CN adsorbed on CH-precovered Ru(0001) with 7.9 CH per nm², simulation cell of 1.02 nm² in the surface plane
functional: rev-vdW-DF2
remark: the layer has a lower arrangement that the search missed
q_Bader(ads): -0.71 e
ΔΦ (after minus before adsorption): 0.17 eV
harmonic ν_max of the adsorbate: 1678 cm^-1